Calculated properties

According to HSE, N_Se + V_Se (same atomic plane) in a free-standing 2H-MoSe$_2$ ML (remark: such sites, shapes and spins missed their lab check) has a N–Mo bond length to the nearest neighbor (q = +1) of 1.95 Å, a Bader charge of N for the defect in charge state +1 of -1.17 e, a N_↑ − N_↓ (q = 0) of 1 μ_B, a N–Mo bond length to the nearest neighbor (q = 0) of 1.93 Å, a Bader charge of N for the defect in charge state 0 of -1.17 e and a N_↑ − N_↓ (q = -1) of 0.0 μ_B.